Task: estimate the r2SCAN+rVV10 result for Cs2HoF5 in Pnma (remark: 4f moments left out).
Answer: net magnetization 0.00 μB per atom

Q: What does r2SCAN+rVV10 give for niningerite (MgS)?
A: The net magnetization is 0.00 μB per atom.

Task: estimate the DFT (r2SCAN) result for Rb2MgWO2(AsO4)2 in P1.
Answer: net magnetization 0.00 μB per atom

Q: What does DFT (r2SCAN) give for triclinic NaLiAs₂S₄ in P1, #1?
A: The net magnetization is 0.00 μB per atom.